Calculated properties

r2SCAN meta-GGA gives Cl$_{6}$KV in F$\bar{4}$3m, no. 216 (+2% uniaxial strain along [111], other dimensions held) an elastic strain energy of 0.295 meV/atom and a σ$_{uniaxial}$ (tensile > 0) of 0.343 GPa.

DFT (PBEsol) gives Sb$_{4}$Te$_{3}$ in R$\bar{3}$m, no. 166 (+1.8% shear strain between [11-20] and [0001]) an elastic strain energy of 1.331 meV/atom and a shearing stress (τ) of 0.779 GPa.

PET-OMat-S (machine-learned potential) gives GaMo$_{4}$Se$_{4}$Te$_{4}$ in F$\bar{4}$3m, no. 216 (-1.5% biaxial strain in the (001) plane) an elastic strain energy of 4.103 meV/atom and an average in-plane normal stress (+ tensile, − compressive) of -1.889 GPa.

DFT (PBEsol) gives AgClK$_{2}$ in Cmcm, no. 63 (+6.75% shear strain between [001] and [100]) an elastic strain energy of 5.346 meV/atom and a shearing stress (τ) of 0.771 GPa.

PET-OMAD-S (machine-learned potential) gives A15 NiV$_{3}$ (-1% uniaxial strain along [111]) an elastic strain energy of 0.886 meV/atom and a σ$_{uniaxial}$ (tensile > 0) of -2.349 GPa.

GFN1-xTB (tight binding) predicts that In3PAs2 in Imm2 (+1.6% biaxial strain in the (001) plane) has an elastic strain energy of 2.298 meV/atom and an average in-plane normal stress (+ tensile, − compressive) of 0.841 GPa.

MACE-MPA-0 (machine-learned potential) gives Cu$_{3}$Ti$_{2}$ in Cmcm, no. 63 (+3% shear strain between [001] and [100]) an elastic strain energy of 2.373 meV/atom and a shearing stress (τ) of 1.803 GPa.

SevenNet-l3i5 (machine-learned potential) gives Au$_{4}$In$_{3}$Sb$_{3}$ in P3m1, no. 156 (+2% biaxial strain in the (0001) plane, other dimensions held) an elastic strain energy of 8.246 meV/atom and an average in-plane normal stress (+ tensile, − compressive) of 2.459 GPa.

r2SCAN meta-GGA predicts that Ag$_{3}$Cu$_{5}$ in P2/m, no. 10 (+3% biaxial strain in the (001) plane) has an elastic strain energy of 6.452 meV/atom and an average in-plane normal stress (+ tensile, − compressive) of 1.918 GPa.

PET-OMat-S (machine-learned potential) gives NbPdTa in P4/nmm, no. 129 (-3% biaxial strain in the (001) plane) an elastic strain energy of 26.50 meV/atom and an average in-plane normal stress (+ tensile, − compressive) of -8.096 GPa.

PET-OMAD-S (machine-learned potential) predicts that stannite Cu$_{2}$GeSe$_{4}$Zn in I$\bar{4}$2m, no. 121 (+2% uniaxial strain along [110]) has an elastic strain energy of 1.884 meV/atom and a σ$_{uniaxial}$ (tensile > 0) of 1.442 GPa.

rev-vdW-DF2 gives Sc2CI2 in P-3m1 (-0.5% biaxial strain in the (0001) plane) an elastic strain energy of 0.637 meV/atom and an average in-plane normal stress (+ tensile, − compressive) of -0.788 GPa.